rhombohedral BSe (R-3m) by r²SCAN+rVV10 (remark: without LO-TO splitting) -> highest zone-center phonon 1042 cm⁻¹
orthorhombic ordered Hg0.5Zn0.5S (Pmn2_1), mobile holes (h⁺) by HSE06 + spin-orbit coupling -> highest power factor over relaxation time (with a coefficient of at least 100 microvolt per K, 600 K) 19 ×10¹⁰ W/(m K² s)